Calculated properties

rhombohedral BTO, platinum replacing titanium, 1 in 9 by LDA (remark: doubtful: it includes the strain energy of another functional's geometry) => energy of substitution 8.1 eV
MgCN2 [R-3m], Se substituting for N, 1 in 32 by PBEsol => energy of substitution 5.2 eV
ThSi2-type YSi2 [I41/amd], Pt substituting for Si, 1 in 20 by r2SCAN => energy of substitution -3.5 eV
Cu2CoSiO5 [C2/m], In substituting for Co, 1 in 4 by PBEsol (remark: doubtful) => energy of substitution -1.4 eV
CaZn2Si2 [I4/mmm], Al substituting for Si, 1 in 10 by r2SCAN => energy of substitution 0.0 eV
RhAl3 [P63/mmc], gallium replacing aluminum (3-fold site), 1 in 24 by PBEsol => energy of substitution 0.3 eV
m-lanthanum vanadate, tin replacing vanadium, 1 in 4 by PBEsol (remark: doubtful: two programs disagree under PBEsol) => energy of substitution 6.6 eV
AlAs (aluminum arsenide) [P42/mnm], silicon replacing arsenic, 1 in 16 by r2SCAN => energy of substitution 2.5 eV